Relaxed structures from a DFT study of these cases:
- an As dangling bond (backed by one As, one Ga and one In) with added Cl near the interface of Al2O3 on As-terminated In0.5Ga0.5As(001)
- an As dangling bond (backed by one As, one Ga and one In) near the interface of Al2O3 on As-terminated In0.5Ga0.5As(001)

They can include metastable forms and reference structures, such as a clean host or a free molecule. Learned potentials proposed many of the starting structures, and made any amorphous part.

A periodic cell (Al58As56ClGa24H3In24O81, charge -1, net moment 1 μB), relaxed in HSE06:
247
Lattice="11.849 0 0 0 11.7451 0 -0.5169 -0.4714 31.2563" pbc="T T T"
As 4.172 4.742 0.212
As 9.589 9.762 0.175
As 7.833 1.958 0.287
As 10.663 4.843 0.314
As 0.625 6.566 0.267
As 8.127 7.755 0.284
H 5.27 5.785 0.384
As 1.795 1.42 0.459
As 3.456 9.278 0.703
In 5.826 8.672 1.544
In 11.518 8.682 1.641
Ga 8.617 11.534 1.645
In 11.742 2.912 1.716
In 5.732 2.983 1.667
Ga 2.558 5.824 1.759
Ga 9.034 5.929 1.823
Ga 2.806 11.386 1.765
As 4.195 1.337 3.092
As 10.073 1.33 3.054
As 7.403 4.432 3.109
As 4.179 7.182 3.157
As 1.298 10.08 3.222
As 7.26 10.151 3.204
As 1.469 4.241 3.317
As 10.174 7.325 3.443
Ga 8.718 2.837 4.533
Ga 2.794 8.652 4.611
In 11.604 11.627 4.638
Ga 2.86 2.762 4.675
In 5.726 5.736 4.676
Ga 8.666 8.742 4.722
In 5.732 11.659 4.672
In 11.728 5.726 4.769
As 1.42 1.313 6.108
As 7.373 1.382 6.091
As 10.047 4.256 6.128
As 4.121 10.164 6.112
As 4.193 4.225 6.171
As 1.469 7.23 6.177
As 7.297 7.239 6.154
As 10.053 10.187 6.179
Ga 8.702 -0.083 7.6
In 5.787 2.782 7.637
In 11.679 2.798 7.574
Ga 2.807 5.724 7.595
Ga 8.681 5.758 7.584
In 5.716 8.716 7.615
In 11.672 8.688 7.612
Ga 2.769 11.604 7.603
As 4.159 1.315 9.09
As 10.084 1.349 9.07
As 1.412 4.281 9.058
As 7.338 4.303 9.098
As 4.148 7.195 9.069
As 10.054 7.216 9.075
As 1.414 10.15 9.101
As 7.333 10.191 9.073
Ga 2.786 2.817 10.518
Ga 8.729 2.828 10.518
In 11.63 5.715 10.532
Ga 2.773 8.634 10.536
Ga 8.694 8.716 10.543
In 5.761 -0.124 10.593
In 11.664 -0.117 10.553
In 5.71 5.747 10.573
As 1.39 1.4 11.994
As 7.365 1.414 12.02
As 10.084 4.222 12.046
As 1.363 7.178 12.001
As 7.306 7.238 12.009
As 4.188 10.064 11.99
As 10.082 10.173 12.04
As 4.132 4.251 12.056
Ga 2.797 -0.144 13.302
Ga 8.658 5.719 13.403
Ga 8.76 -0.014 13.48
Ga 2.673 5.68 13.482
In -0.189 8.66 13.503
In -0.167 2.804 13.6
In 5.793 2.846 13.556
In 5.75 8.651 13.592
As 4.138 1.258 14.799
As 1.425 10.257 14.811
As 4.01 7.13 14.933
As 9.974 7.146 14.877
As 7.404 10.278 14.894
As 10.128 1.352 15.144
As 1.378 4.26 15.147
As 7.314 4.426 15.058
Ga 8.779 8.786 16.311
Ga 2.846 8.872 16.275
In 5.624 -0.191 16.373
Ga 2.771 2.53 16.42
Ga 8.699 2.94 16.476
In 11.518 5.793 16.497
In -0.087 -0.223 16.601
In 5.509 5.727 16.571
As 0.738 7.992 17.494
As 6.571 7.979 17.512
H 8.427 0.333 17.73
As 2.116 0.571 17.789
As 7.318 1.369 17.769
As 4.555 3.529 17.755
As 10.639 9.483 17.91
As 4.677 9.607 17.859
As 9.991 4.509 18.264
H 1.062 7.706 18.946
Al 3 3.956 19.451
O 9.584 -0.232 19.746
O 1.4 4.667 19.774
O 6.87 5.903 19.833
Al -0.166 3.746 19.897
Al 6.902 7.843 19.914
O -0.007 1.958 19.983
Al 8.624 5.713 19.993
Al 1.566 1.042 20.097
Al 7.466 1.74 20.204
O 6.93 9.613 20.2
O 4.51 0.343 20.311
O 8.765 7.488 20.398
Al 10.396 1.046 20.512
O 9.136 2.34 20.524
Al 8.32 10.671 20.525
O 2.75 2.49 20.623
O 3.811 5.17 20.563
Al 5.611 10.813 20.628
O 6.09 2.784 20.701
Al 4.493 1.954 20.758
O 7.111 0.163 20.946
Al 5.464 5.747 20.88
Al 2.119 5.842 21.065
O 5.432 7.511 21.089
O 1.128 -0.133 21.303
O 2.604 7.52 21.427
O 11.154 3.87 21.621
O 8.729 4.957 21.619
O 0.381 6.368 21.645
Al 9.829 8.244 21.663
O -0.326 8.878 21.858
O 9.128 9.874 21.878
Al 9.336 3.323 22.022
Al 4.118 8.302 22.026
O 4.7 10.021 22.004
O 10.504 0.737 22.282
O 6.224 5.115 22.398
Al 1.048 7.836 22.435
Al 0.622 10.392 22.397
O 4.412 2.639 22.486
Al 6.172 3.317 22.455
O 2.019 4.781 22.527
O 7.792 2.545 22.634
Al 0.214 4.971 22.691
Al 2.741 3.219 22.775
Al 7.896 5.891 22.939
O 9.27 7.157 22.979
O 1.893 9.374 23.064
Al 11.431 1.849 23.313
O 1.244 2.473 23.285
Al 9.709 10.828 23.252
Al 4.762 10.942 23.576
O 5.89 0.708 23.738
O 10.104 2.994 23.674
O 4.074 7.677 23.721
O 11.378 10.709 23.855
O 8.44 0.021 24.003
Al 7.458 1.487 24.018
O 3.53 0.469 24.121
O 7.079 7.08 24.188
O 1.161 7.295 24.152
O 6.123 3.103 24.299
O 6.081 9.96 24.342
Al 4.647 1.882 24.449
O 8.288 4.857 24.413
O 11.439 5.17 24.371
O 9.003 9.464 24.504
O 3.256 3.261 24.616
Al 8.787 7.741 24.592
Al 2.536 8.529 24.597
Al 5.389 7.143 24.765
O 3.726 9.917 24.843
O 0.038 1.355 24.944
Al 9.948 4.287 24.885
Al 7.642 10.454 24.933
Al 1.551 2.356 25.202
Al 6.675 4.537 25.156
O 5.137 5.435 25.262
Al -0.127 -0.294 25.439
Al 0.753 6.111 25.446
Al 2.992 -0.36 25.683
O 7.941 1.665 25.797
Al 3.594 4.595 25.807
O 2.464 5.879 25.918
O 9.603 7.101 25.942
Al 5.278 9.793 25.984
O 1.33 10.688 25.981
O 5.001 1.856 26.249
O 1.022 3.63 26.247
O 2.483 1.26 26.263
O 5.313 8.033 26.299
O 9.856 3.498 26.433
O 2.171 8.387 26.354
O 10.469 0.175 26.604
Al 9.549 1.711 26.63
O 7.026 10.231 26.554
Al 6.597 2.204 26.821
O 6.811 3.986 26.796
O 4.341 11.011 26.894
O 0.339 6.586 27.15
O 3.61 3.782 27.4
Al 10.054 7.894 27.423
O 11.066 9.352 27.412
Al 1.077 9.503 27.415
Al 3.555 1.977 27.498
Al 2.201 6.931 27.498
Al 1.121 3.611 27.987
Al 5.177 7.537 28.028
O 3.864 6.401 28.201
O 8.428 8.421 28.193
Al 7.612 10.023 28.231
Al 10.662 10.988 28.205
Al 9.725 3.814 28.284
O 6.993 1.778 28.443
O 9.458 2.066 28.375
Al 6.733 4.776 28.379
O 6.571 6.527 28.429
O 8.892 11.195 28.433
O 0.579 11.091 28.473
O 1.899 2.095 28.588
O -0.468 4.193 28.596
O 1.8 5.159 28.696
O 1.741 8.359 28.706
Al 4.708 11.074 28.66
O 8.428 4.898 28.782
O 10.199 6.782 28.808
O 4.559 8.984 28.764
O 4.464 1.236 28.856
Al -0.037 5.921 28.916
Al 3.631 4.774 28.957
O 6.365 10.823 29.11
O 5.469 3.919 29.228
Al 8.353 6.823 29.158
Al 1.689 0.443 29.347
Al 8.37 0.938 29.336
O 3.008 10.949 29.288
Al 3.017 9.178 29.641
Al 5.744 2.147 29.675
Cl 10.441 0.288 30.474

A periodic cell (Al58As56ClGa24H3In24O81, charge -2), relaxed in HSE06:
247
Lattice="11.849 0 0 0 11.7451 0 -0.5169 -0.4714 31.2563" pbc="T T T"
As 4.204 4.777 0.233
As 9.6 9.77 0.181
As 7.779 1.928 0.302
As 10.685 4.826 0.329
As 0.63 6.563 0.27
As 8.144 7.758 0.299
As 2.175 1.734 0.4
H 5.254 5.887 0.36
As 3.466 9.363 0.724
In 5.832 8.701 1.532
In 0.043 2.798 1.551
In 11.547 8.704 1.639
In 5.703 2.996 1.683
Ga 2.799 11.546 1.673
Ga 8.635 11.538 1.671
Ga 2.559 5.805 1.769
Ga 9.063 5.923 1.831
As 10.115 1.373 3.01
As 7.412 4.444 3.105
As 4.181 7.207 3.141
As 4.24 1.342 3.159
As 1.339 10.152 3.167
As 7.272 10.155 3.223
As 1.45 4.213 3.297
As 10.203 7.34 3.441
Ga 8.754 2.857 4.501
Ga 2.804 8.701 4.572
In 11.616 11.651 4.599
In 5.776 -0.061 4.708
Ga 2.887 2.791 4.666
In 11.758 5.728 4.748
In 5.741 5.766 4.655
Ga 8.692 8.754 4.719
As 1.435 1.329 6.097
As 7.427 1.408 6.104
As 10.067 4.275 6.123
As 4.141 10.178 6.115
As 4.212 4.26 6.17
As 1.491 7.258 6.153
As 7.316 7.253 6.154
As 10.079 10.212 6.172
Ga 8.737 -0.064 7.601
In 5.808 2.804 7.616
In 11.699 2.812 7.558
Ga 2.826 5.756 7.58
Ga 8.7 5.771 7.575
In 5.732 8.729 7.608
In 11.693 8.704 7.59
Ga 2.782 11.622 7.588
As 1.429 4.302 9.048
As 4.175 1.338 9.079
As 10.111 1.37 9.078
As 7.355 4.318 9.099
As 4.164 7.214 9.074
As 10.072 7.236 9.068
As 1.43 10.164 9.097
As 7.353 10.208 9.07
In -0.165 -0.104 10.549
Ga 2.801 2.836 10.505
Ga 8.745 2.843 10.514
In 11.644 5.73 10.518
Ga 2.787 8.653 10.53
Ga 8.709 8.731 10.534
In 5.774 -0.106 10.577
In 5.724 5.759 10.566
As 1.407 1.418 11.992
As 7.377 1.427 12.018
As 10.098 4.241 12.044
As 1.375 7.19 11.997
As 7.32 7.252 12.007
As 4.202 10.085 11.986
As 10.095 10.188 12.039
As 4.143 4.266 12.056
Ga 2.811 -0.128 13.298
Ga 8.669 5.731 13.401
Ga 8.771 -0.002 13.475
Ga 2.682 5.694 13.477
In -0.18 8.668 13.495
In -0.156 2.819 13.593
In 5.802 2.858 13.55
In 5.762 8.666 13.581
As 4.149 1.27 14.802
As 1.435 10.266 14.804
As 4.019 7.146 14.927
As 9.984 7.156 14.879
As 7.416 10.289 14.893
As 10.136 1.367 15.141
As 1.387 4.271 15.148
As 7.323 4.437 15.058
Ga 8.787 8.796 16.311
Ga 2.856 8.885 16.271
In 5.636 -0.181 16.37
Ga 2.777 2.54 16.42
Ga 8.704 2.949 16.477
In 11.524 5.801 16.5
In -0.08 -0.213 16.587
In 5.513 5.739 16.563
As 0.746 8.004 17.491
As 6.579 7.984 17.515
H 8.432 0.342 17.736
As 2.117 0.576 17.784
As 7.323 1.378 17.773
As 4.558 3.545 17.753
As 10.649 9.496 17.907
As 4.687 9.616 17.859
As 9.995 4.512 18.268
H 1.073 7.727 18.945
Al 2.997 3.947 19.45
O 9.58 -0.241 19.753
O 1.396 4.659 19.774
O 6.869 5.894 19.833
Al -0.169 3.737 19.9
Al 6.899 7.833 19.917
O -0.012 1.948 19.983
Al 8.622 5.705 20
Al 1.56 1.03 20.095
Al 7.458 1.734 20.213
O 6.928 9.6 20.21
O 4.503 0.329 20.318
O 8.763 7.479 20.401
Al 10.391 1.039 20.518
O 9.13 2.332 20.526
Al 8.316 10.663 20.533
O 2.745 2.473 20.597
O 3.804 5.161 20.564
Al 5.604 10.799 20.631
O 6.077 2.771 20.704
Al 4.479 1.939 20.766
O 7.103 0.152 20.945
Al 5.459 5.735 20.878
Al 2.112 5.833 21.067
O 5.425 7.498 21.086
O 1.122 -0.15 21.301
O 2.598 7.51 21.433
O 11.146 3.863 21.621
O 8.721 4.948 21.626
O 0.373 6.361 21.643
Al 9.823 8.234 21.672
O -0.333 8.866 21.869
O 9.125 9.866 21.883
Al 9.327 3.313 22.026
Al 4.114 8.284 22.035
O 4.693 10.004 22.005
O 10.501 0.734 22.286
O 6.215 5.103 22.395
Al 1.042 7.822 22.449
Al 0.616 10.382 22.407
O 4.395 2.635 22.483
Al 6.158 3.305 22.459
O 2.007 4.774 22.529
O 7.78 2.532 22.632
Al 0.201 4.967 22.692
Al 2.737 3.223 22.808
Al 7.883 5.88 22.948
O 9.263 7.146 22.984
O 1.879 9.357 23.078
Al 11.422 1.843 23.324
O 1.238 2.465 23.291
Al 9.701 10.816 23.265
Al 4.753 10.926 23.58
O 5.88 0.697 23.735
O 10.091 2.987 23.675
O 4.071 7.655 23.725
O 11.373 10.711 23.863
O 8.43 0.015 24.004
Al 7.443 1.481 24.026
O 3.524 0.45 24.114
O 7.07 7.077 24.179
O 1.16 7.264 24.159
O 6.113 3.087 24.297
O 6.074 9.95 24.344
O 8.273 4.844 24.419
O 11.423 5.159 24.367
Al 4.636 1.861 24.465
O 8.994 9.458 24.503
O 3.256 3.26 24.621
Al 8.774 7.735 24.594
Al 2.526 8.506 24.614
Al 5.385 7.126 24.772
O 3.716 9.897 24.841
Al 9.936 4.278 24.891
Al 7.633 10.449 24.939
O 0.024 1.356 24.956
Al 1.536 2.357 25.207
Al 6.671 4.505 25.177
O 5.145 5.417 25.271
Al -0.137 -0.295 25.456
Al 0.76 6.062 25.458
Al 2.981 -0.375 25.683
O 7.921 1.653 25.804
Al 3.598 4.586 25.827
O 2.48 5.881 25.917
O 9.579 7.091 25.945
Al 5.272 9.777 25.989
O 1.318 10.686 25.997
O 2.48 1.257 26.234
O 1.016 3.661 26.226
O 4.99 1.845 26.255
O 5.31 8.016 26.303
O 9.844 3.49 26.435
O 2.158 8.384 26.368
O 10.444 0.168 26.605
Al 9.526 1.705 26.643
O 7.019 10.217 26.556
O 6.804 3.959 26.814
Al 6.581 2.175 26.851
O 4.336 11.003 26.88
O 0.337 6.559 27.147
O 3.599 3.766 27.408
Al 10.03 7.886 27.427
O 11.044 9.342 27.404
Al 1.06 9.503 27.441
Al 3.518 1.958 27.511
Al 2.19 6.921 27.508
Al 1.111 3.608 27.978
Al 5.162 7.518 28.036
O 3.856 6.377 28.2
O 8.409 8.409 28.199
Al 7.59 10.012 28.242
Al 10.629 10.974 28.21
Al 9.716 3.812 28.302
O 9.44 2.069 28.379
Al 6.72 4.756 28.399
O 6.555 6.509 28.442
O 8.864 11.189 28.436
O 6.985 1.739 28.464
O 1.866 2.076 28.532
O 0.533 11.075 28.494
O 11.374 4.189 28.586
O 1.793 5.147 28.699
O 1.711 8.333 28.719
Al 4.67 11.054 28.656
O 4.446 1.211 28.847
O 8.416 4.892 28.789
O 10.19 6.774 28.807
O 4.52 8.958 28.753
Al -0.044 5.915 28.929
Al 3.62 4.755 28.976
O 6.321 10.779 29.109
O 5.46 3.884 29.231
Al 8.343 6.812 29.176
O 2.958 10.92 29.232
Al 1.638 0.436 29.399
Al 8.385 0.936 29.375
Al 2.989 9.165 29.649
Al 5.723 2.106 29.689
Cl 10.382 0.331 30.486

A periodic cell (Al58As56ClGa24H3In24O81, charge +2), relaxed in HSE06:
247
Lattice="11.849 0 0 0 11.7451 0 -0.5169 -0.4714 31.2563" pbc="T T T"
As 7.884 2.155 0.207
As 4.104 4.716 0.167
As 8.308 7.756 0.193
As 10.596 4.795 0.296
H 5.151 5.821 0.337
As 0.524 6.526 0.25
As 1.964 1.653 0.355
As 9.634 9.781 0.777
As 3.77 9.548 0.871
In 6.201 8.829 1.397
In 11.811 2.834 1.559
In 5.61 2.996 1.621
Ga 2.429 5.754 1.648
Ga 8.485 0.208 1.708
Ga 9.074 5.914 1.844
Ga 2.672 11.654 1.826
In 11.691 8.493 1.953
As 3.849 7.659 2.551
As 7.376 4.438 3.002
As 10.107 1.481 3.076
As 4.24 1.359 3.158
As 7.43 10.238 3.203
As 1.436 4.227 3.27
As 1.276 10.243 3.258
As 10.152 7.213 3.57
Ga 8.725 2.928 4.577
Ga 2.761 8.805 4.583
In 5.796 -0.036 4.718
In 11.576 0.026 4.703
Ga 2.892 2.838 4.651
In 6.011 5.699 4.802
Ga 8.795 8.818 4.792
In -0.05 5.667 4.856
As 1.465 1.408 6.108
As 7.41 1.452 6.105
As 4.194 4.377 6.098
As 1.516 7.302 6.129
As 4.166 10.199 6.091
As 10.057 4.283 6.185
As 7.359 7.382 6.201
As 10.115 10.272 6.234
Ga 2.805 -0.08 7.598
In 11.709 2.832 7.641
In 5.797 2.885 7.62
Ga 2.834 5.839 7.619
Ga 8.729 5.817 7.647
In -0.107 8.741 7.642
Ga 8.723 -0.012 7.655
In 5.711 8.791 7.687
As 1.446 4.362 9.047
As 4.183 1.396 9.055
As 10.113 1.39 9.109
As 7.354 4.365 9.103
As 4.176 7.248 9.107
As 10.1 7.288 9.084
As 1.466 10.217 9.102
As 7.355 10.258 9.091
Ga 2.808 2.881 10.525
Ga 8.747 2.881 10.546
In -0.15 -0.083 10.591
In 5.778 -0.043 10.608
In 5.735 5.791 10.619
In 11.66 5.771 10.563
Ga 2.8 8.698 10.573
Ga 8.721 8.774 10.573
As 1.42 1.455 11.991
As 7.385 1.468 12.032
As 10.107 4.273 12.05
As 1.388 7.238 12.013
As 7.337 7.289 12.017
As 4.221 10.126 11.993
As 4.151 4.29 12.066
As 10.11 10.212 12.057
Ga 2.817 -0.097 13.313
Ga 8.678 5.762 13.426
Ga 8.779 0.026 13.499
Ga 2.691 5.726 13.497
In -0.171 8.696 13.542
In -0.149 2.843 13.613
In 5.807 2.885 13.585
In 5.776 8.696 13.611
As 4.152 1.291 14.809
As 1.454 10.299 14.819
As 4.036 7.167 14.935
As 9.994 7.178 14.898
As 7.426 10.312 14.904
As 10.149 1.384 15.144
As 1.397 4.301 15.145
As 7.329 4.463 15.066
Ga 8.799 8.821 16.335
Ga 2.862 8.898 16.289
In 5.635 -0.164 16.382
Ga 2.781 2.57 16.422
Ga 8.715 2.968 16.479
In 11.536 5.814 16.517
In -0.067 -0.193 16.612
In 5.516 5.75 16.589
As 0.764 8.014 17.495
As 6.591 7.993 17.519
H 8.44 0.347 17.715
As 2.142 0.606 17.793
As 7.332 1.384 17.751
As 4.567 3.537 17.766
As 10.669 9.511 17.925
As 4.703 9.628 17.87
As 10 4.49 18.243
H 1.107 7.745 18.945
Al 2.989 3.92 19.46
O 9.542 -0.294 19.745
O 1.383 4.615 19.774
O 6.854 5.865 19.832
Al -0.179 3.677 19.874
Al 6.889 7.799 19.922
O -0.025 1.886 19.985
Al 8.613 5.676 19.971
Al 1.555 0.984 20.113
Al 7.438 1.699 20.186
O 6.9 9.558 20.229
O 4.447 0.297 20.33
O 8.757 7.446 20.391
Al 10.366 0.982 20.5
O 9.112 2.279 20.515
Al 8.277 10.627 20.541
O 3.791 5.118 20.595
Al 5.56 10.758 20.597
O 2.727 2.463 20.701
O 6.064 2.747 20.704
Al 4.48 1.903 20.779
O 7.058 0.124 20.92
Al 5.45 5.698 20.885
Al 2.093 5.792 21.077
O 5.417 7.458 21.102
O 1.133 -0.201 21.312
O 2.587 7.464 21.468
O 11.118 3.81 21.589
O 8.719 4.906 21.591
O 0.351 6.332 21.64
Al 9.81 8.205 21.66
O -0.346 8.829 21.906
O 9.1 9.829 21.891
Al 9.314 3.269 21.999
Al 4.108 8.251 22.034
O 4.679 9.973 22.011
O 10.481 0.654 22.274
O 6.225 5.071 22.412
Al 0.619 10.337 22.412
O 4.407 2.58 22.515
Al 6.161 3.272 22.457
O 1.949 4.692 22.517
Al 1.028 7.769 22.477
O 7.768 2.492 22.63
Al 0.152 4.92 22.645
Al 2.684 3.121 22.683
Al 7.908 5.836 22.911
O 9.232 7.12 22.973
O 1.858 9.309 23.121
Al 9.716 10.793 23.237
Al 11.388 1.756 23.333
O 1.217 2.345 23.291
O 10.07 2.91 23.65
Al 4.762 10.903 23.569
O 4.072 7.665 23.749
O 5.881 0.667 23.766
O 11.383 10.704 23.871
O 8.445 -0.033 24.013
Al 7.458 1.428 24.008
O 3.519 0.435 24.1
O 1.196 7.168 24.182
O 6.109 3.084 24.32
O 11.404 5.077 24.333
O 7.07 6.981 24.256
Al 4.613 1.868 24.402
O 8.303 4.791 24.372
O 6.08 9.91 24.363
O 8.997 9.395 24.541
O 3.206 3.246 24.588
Al 8.773 7.675 24.599
Al 2.542 8.47 24.606
Al 5.379 7.148 24.798
Al 9.925 4.186 24.872
O 3.723 9.903 24.872
Al 7.648 10.407 24.941
O -0.061 1.373 25.035
Al 6.662 4.59 25.075
Al 1.508 2.37 25.159
O 5.102 5.434 25.251
Al 0.825 5.859 25.401
Al -0.151 -0.318 25.458
Al 2.977 -0.353 25.654
O 7.904 1.605 25.805
Al 3.605 4.558 25.767
O 9.588 6.954 25.915
O 2.518 5.874 25.979
Al 5.258 9.806 25.991
O 1.334 10.705 26.003
O 2.43 1.272 26.218
O 4.924 1.869 26.233
O 1.007 3.75 26.161
O 5.308 8.048 26.344
O 9.856 3.377 26.434
O 2.195 8.385 26.378
O 10.363 -0.003 26.598
Al 9.518 1.59 26.634
O 7.013 10.29 26.581
Al 6.537 2.279 26.699
O 6.792 4.041 26.726
O 4.307 11.011 26.936
O 0.293 6.555 27.057
Al 10.587 7.545 27.171
O 11.175 9.209 27.275
O 3.533 3.784 27.403
Al 1.144 9.516 27.398
Al 3.49 1.972 27.461
Al 2.22 6.93 27.485
Al 1.118 3.604 27.924
Al 5.233 7.557 28.065
Al 10.611 10.726 28.135
Al 7.605 10.037 28.233
Al 9.688 3.682 28.269
Al 6.75 4.761 28.328
O 3.864 6.468 28.278
O 8.266 8.472 28.342
O 9.337 1.928 28.399
O 6.837 1.971 28.38
O 6.594 6.499 28.43
O 1.822 2.064 28.513
O 0.494 11.063 28.478
O 11.359 4.104 28.583
O 8.452 4.866 28.724
O 1.744 5.198 28.666
O 10.246 6.75 28.722
O 1.791 8.353 28.731
O 8.949 11.138 28.663
Al 4.699 11.161 28.679
O 4.372 1.274 28.88
Al 3.623 4.808 28.925
O 4.702 9.035 28.89
Al -0.058 5.806 28.983
Al 8.408 6.839 28.955
O 6.467 11.144 29.057
Al 7.962 0.812 29.173
O 5.404 4.037 29.204
Al 1.607 0.416 29.35
O 2.999 10.906 29.364
Al 5.605 2.29 29.633
Al 3.076 9.132 29.652
Cl 10.73 9.587 30.406

A periodic cell (Al58As56ClGa24H3In24O81), relaxed in HSE06:
247
Lattice="11.849 0 0 0 11.7451 0 -0.5169 -0.4714 31.2563" pbc="T T T"
As 7.928 2.167 0.209
As 4.14 4.747 0.205
As 8.157 7.769 0.243
As 1.047 0.884 0.256
As 10.695 4.888 0.398
H 5.246 5.781 0.365
As 0.672 6.579 0.497
As 3.479 9.362 0.639
As 9.589 9.742 0.756
In 5.824 8.762 1.515
In 0.039 2.858 1.574
Ga 2.711 11.515 1.586
Ga 8.524 0.196 1.719
In 5.705 3.001 1.684
Ga 2.643 5.787 1.891
Ga 9.026 5.951 1.854
In 11.683 8.595 2.038
As 4.172 1.318 3.03
As 10.155 1.461 3.1
As 7.403 4.438 3.11
As 7.379 10.183 3.128
As 4.238 7.236 3.169
As 1.485 4.177 3.322
As 1.443 10.179 3.3
As 10.135 7.224 3.584
In 5.764 -0.061 4.616
Ga 8.736 2.874 4.582
Ga 2.904 2.744 4.686
In 5.748 5.756 4.69
Ga 2.861 8.681 4.671
In 11.63 11.657 4.661
In -0.065 5.644 4.834
Ga 8.703 8.767 4.798
As 1.457 1.325 6.13
As 7.38 1.39 6.084
As 4.206 10.186 6.124
As 4.219 4.235 6.169
As 10.066 4.243 6.191
As 1.503 7.23 6.178
As 7.311 7.255 6.177
As 10.094 10.216 6.206
Ga 8.715 -0.063 7.616
In 5.806 2.794 7.648
In 11.716 2.788 7.624
Ga 2.835 5.729 7.611
Ga 8.71 5.779 7.617
In 11.71 8.688 7.629
Ga 2.817 11.614 7.614
In 5.75 8.728 7.663
As 4.187 1.328 9.103
As 10.103 1.347 9.091
As 1.441 4.294 9.077
As 7.361 4.312 9.106
As 4.171 7.199 9.083
As 10.084 7.233 9.092
As 1.455 10.156 9.1
As 7.367 10.207 9.095
Ga 2.811 2.825 10.537
Ga 8.752 2.838 10.534
In -0.154 -0.122 10.563
In 5.786 -0.112 10.614
In 11.655 5.725 10.554
In 5.734 5.752 10.59
Ga 2.799 8.64 10.553
Ga 8.725 8.73 10.567
As 1.411 1.404 11.999
As 7.389 1.425 12.031
As 1.387 7.19 12.012
As 7.33 7.247 12.015
As 4.214 10.07 11.999
As 10.106 4.23 12.056
As 4.155 4.259 12.067
As 10.112 10.18 12.055
Ga 2.819 -0.139 13.309
Ga 8.676 5.726 13.414
Ga 8.785 -0.005 13.492
Ga 2.695 5.688 13.492
In -0.165 8.665 13.523
In -0.147 2.806 13.609
In 5.814 2.853 13.569
In 5.775 8.655 13.606
As 4.157 1.263 14.803
As 1.449 10.265 14.821
As 4.032 7.134 14.941
As 9.992 7.153 14.883
As 7.427 10.285 14.899
As 1.399 4.267 15.147
As 7.329 4.434 15.065
As 10.147 1.357 15.152
Ga 8.802 8.795 16.32
Ga 2.866 8.874 16.284
In 5.643 -0.186 16.376
Ga 2.789 2.54 16.419
Ga 8.714 2.946 16.479
In 11.537 5.796 16.497
In -0.066 -0.216 16.61
In 5.523 5.727 16.585
As 0.76 7.992 17.493
As 6.59 7.981 17.51
H 8.44 0.339 17.739
As 2.14 0.585 17.791
As 7.33 1.373 17.767
As 4.574 3.518 17.764
As 10.665 9.486 17.917
As 4.698 9.612 17.864
As 9.994 4.505 18.241
H 1.089 7.707 18.944
Al 3.003 3.932 19.451
O 9.583 -0.261 19.748
O 1.401 4.641 19.751
O 6.871 5.888 19.824
Al -0.171 3.722 19.863
Al 6.907 7.831 19.909
O -0.018 1.934 19.967
Al 8.626 5.701 19.974
Al 1.557 1.029 20.094
Al 7.453 1.729 20.201
O 6.929 9.598 20.2
O 4.498 0.336 20.319
O 8.768 7.473 20.395
Al 10.388 1.025 20.51
O 9.124 2.315 20.521
Al 8.312 10.658 20.53
O 3.812 5.148 20.567
Al 5.604 10.802 20.611
O 2.736 2.479 20.668
O 6.08 2.774 20.712
Al 4.487 1.941 20.779
O 7.1 0.151 20.941
Al 5.467 5.731 20.875
Al 2.12 5.821 21.047
O 5.44 7.496 21.083
O 1.112 -0.147 21.291
O 2.621 7.503 21.407
O 11.129 3.857 21.576
O 8.732 4.941 21.597
O 0.381 6.37 21.593
Al 9.82 8.234 21.665
O -0.333 8.87 21.863
O 9.113 9.859 21.889
Al 9.329 3.306 22.01
Al 4.13 8.3 22.006
O 4.715 10.018 22.006
O 10.485 0.707 22.283
O 6.234 5.108 22.4
Al 1.065 7.832 22.39
Al 0.615 10.386 22.392
O 4.405 2.636 22.506
Al 6.17 3.308 22.463
O 1.969 4.732 22.494
O 7.784 2.529 22.64
Al 0.173 4.968 22.62
Al 2.693 3.168 22.738
Al 7.916 5.87 22.917
O 9.247 7.154 22.983
O 1.899 9.375 23.037
Al 9.709 10.816 23.248
Al 11.394 1.799 23.35
O 1.218 2.393 23.31
Al 4.777 10.957 23.572
O 10.095 2.973 23.658
O 4.089 7.705 23.709
O 5.882 0.727 23.757
O 11.381 10.716 23.852
O 8.451 0.005 24.025
Al 7.462 1.469 24.023
O 3.526 0.496 24.1
O 1.231 7.254 24.08
O 7.07 7.009 24.244
O 6.115 3.134 24.314
O 11.43 5.142 24.305
Al 4.621 1.921 24.427
O 8.314 4.827 24.374
O 6.104 9.977 24.361
O 9.006 9.42 24.529
O 3.206 3.281 24.599
Al 8.778 7.697 24.621
Al 2.561 8.543 24.553
Al 5.37 7.165 24.78
O 3.742 9.952 24.836
Al 9.952 4.252 24.89
O -0.059 1.375 25.03
Al 7.672 10.438 24.964
Al 6.671 4.63 25.089
Al 1.497 2.375 25.2
O 5.096 5.457 25.246
Al 0.827 6.024 25.31
Al -0.169 -0.311 25.456
Al 2.996 -0.31 25.651
O 7.887 1.646 25.815
Al 3.591 4.591 25.79
O 2.488 5.891 25.929
O 9.561 6.958 25.943
O 1.345 10.732 25.937
Al 5.28 9.83 25.983
O 4.918 1.966 26.248
O 0.974 3.699 26.21
O 2.442 1.294 26.254
O 5.305 8.07 26.308
O 2.214 8.425 26.305
O 9.851 3.417 26.439
O 10.317 0.007 26.56
Al 9.51 1.618 26.639
O 7.042 10.265 26.59
Al 6.536 2.332 26.735
O 6.804 4.094 26.738
O 0.309 6.665 26.886
O 4.374 11.098 26.865
Al 10.615 7.516 27.195
O 11.149 9.219 27.221
Al 1.125 9.548 27.334
O 3.491 3.844 27.434
Al 3.471 2.029 27.509
Al 2.142 6.978 27.452
Al 1.084 3.652 27.955
Al 5.194 7.601 28.042
Al 10.588 10.714 28.117
O 3.815 6.515 28.243
Al 9.669 3.709 28.278
Al 6.735 4.824 28.343
Al 7.613 10.037 28.257
O 6.848 2.027 28.406
O 9.331 1.952 28.391
O 6.565 6.555 28.432
O 8.297 8.476 28.37
O 0.459 11.099 28.379
O 1.822 2.119 28.572
O 1.771 8.428 28.643
Al 4.709 11.22 28.627
O 11.333 4.09 28.664
O 1.666 5.262 28.707
O 8.948 11.156 28.663
O 8.437 4.896 28.759
O 10.306 6.711 28.764
O 4.687 9.137 28.768
O 4.404 1.336 28.886
Al 3.586 4.88 28.955
Al 8.42 6.865 29.045
O 6.477 11.188 29.027
Al 7.95 0.824 29.184
O 5.388 4.091 29.204
O 2.96 11.02 29.182
Al 1.544 0.452 29.321
Al -0.119 5.716 29.338
Al 3.049 9.257 29.569
Al 5.619 2.351 29.669
Cl 10.627 9.362 30.296
